First-principles data

Ti2TaMoSi4 [Pmm2, No. 25] (biaxially strained by +0.75% in the (001) plane) was studied in DFT-PBE, where its longest distance from Ta to its first shell of neighbours equals 3.054 Å.

Within DFT-r2SCAN, TaVWN3 [Amm2, No. 38] (at 6 GPa) is found to have a longest distance from Ta to its first shell of neighbours of 2.183 Å and a change in volume of -1.586 %.